First-principles data

[WC] Co3Ge2Ru3Si (P-62m) (remark: doubtful: it includes the strain energy of another functional's geometry): energy relative to the composition-weighted average of Ru6Ge2Si and Co6Ge2Si in their P-62m forms = 32.23 meV/atom